InScMgS4 (space group Imma), chlorine replacing sulfur (ClS) (next to 1 In, 1 Mg and 2 Sc), 1 in 16 by DFT-r2SCAN -> substitution energy E_sub 0.02 eV